gallium titanium oxide (Ga2TiO5) (Pnma, orthorhombic) / r2SCAN meta-GGA / ΔHf -2.4 eV per atom
L12 Pt3In (Pm-3m) / r2SCAN meta-GGA / ΔHf -0.4 eV per atom
SrNb2O6 (strontium metaniobate) (Amm2, orthorhombic) / r2SCAN meta-GGA / ΔHf -3.1 eV per atom
WGeSi (I4mm, tetragonal) / r2SCAN meta-GGA / ΔHf -0.1 eV per atom
KMnO4 (permanganate of potash) (Pnma, orthorhombic), non-spin-polarized / r2SCAN+rVV10 / ΔHf -1.6 eV per atom; vs measured: KMnO4 (Pnma): formation enthalpy = -813.4 kJ/mol (298 K)
potassium iridium boride (K5Ir8B8) (I4/mmm, tetragonal) / r2SCAN+rVV10 / ΔHf -0.3 eV per atom
Li2NH (dilithium imide) (Pnma, orthorhombic) / HSE06 hybrid DFT / ΔHf -0.5 eV per atom; vs measured: Li2NH (cubic): formation enthalpy = -221 kJ/mol (298 K)
Mn3CoSi6 (P-4c2) / r2SCAN meta-GGA / ΔHf -0.2 eV per atom
Ba7Zn2Bi (P1) / r2SCAN meta-GGA / ΔHf -0.3 eV per atom
Co2MoN3 (Imm2) / r2SCAN meta-GGA / ΔHf -0.1 eV per atom
ThSi2-type barium digermanide / r2SCAN meta-GGA / ΔHf -0.6 eV per atom
Ni-Pd compound Ni3Pd4 (C2/m, monoclinic) / r2SCAN meta-GGA / ΔHf 0.0 eV per atom
SnAs2O5 (C2/c, monoclinic) / r2SCAN meta-GGA / ΔHf -1.4 eV per atom
Li2IrB2 (P4/mbm) / r2SCAN meta-GGA / ΔHf 0.0 eV per atom
Co-Pt compound Co3Pt (Pmma, orthorhombic) / r2SCAN meta-GGA / ΔHf -0.1 eV per atom
W-Rh-Zn compound WRh2Zn (Fm-3m, cubic) / r2SCAN meta-GGA / ΔHf -0.1 eV per atom
Cs-Nb-Sn compound CsNb3Sn5 (P6/mmm, hexagonal) / r2SCAN meta-GGA / ΔHf -0.1 eV per atom
gallium niobium oxide (GaNb2O5) (P2_1/m, monoclinic) / r2SCAN meta-GGA / ΔHf -2.4 eV per atom
zinc indium oxide (Zn29In2O32) (Amm2, orthorhombic) / r2SCAN meta-GGA / ΔHf -1.6 eV per atom
CsHf5Nb3Zn2Bi4 (Pmm2, orthorhombic) / r2SCAN+rVV10 / ΔHf -0.2 eV per atom
tantalum iridium germanide (Ta3Ir12Ge2) (C222, orthorhombic) / r2SCAN meta-GGA / ΔHf -0.5 eV per atom
lutetium hafnium tin sulfide (Lu2HfSnS6) (R3, rhombohedral) / r2SCAN+rVV10 / ΔHf -1.8 eV per atom
Ba3SnO5 (P4/mmm) / BEEF-vdW / ΔHf -2.4 eV per atom
Hf2WO6F2 (Cmm2, orthorhombic) / r2SCAN meta-GGA / ΔHf -3.3 eV per atom
HgMnAs4O12 (P-31m, trigonal) / r2SCAN+U / ΔHf -1.4 eV per atom
zirconium tungsten nitride (Zr15WN16) (Im-3m, cubic) / r2SCAN meta-GGA / ΔHf -1.8 eV per atom
KSbS2 (C2/c, monoclinic) / HSE06 hybrid DFT / ΔHf -0.8 eV per atom
Ni5OF8 (P-1, triclinic) / r2SCAN+U / ΔHf -2.1 eV per atom
NaSr5GeSe5 (P2, monoclinic) / r2SCAN meta-GGA / ΔHf -2.0 eV per atom
hafnium antimonide (HfSb) (P6_3/mmc, hexagonal) / r2SCAN+rVV10 / ΔHf -0.6 eV per atom
Rb16K15InO8Cl16 (Cm, monoclinic) / r2SCAN+rVV10 / ΔHf -1.8 eV per atom
TiAl3-type NbGa3 / r2SCAN meta-GGA / ΔHf -0.3 eV per atom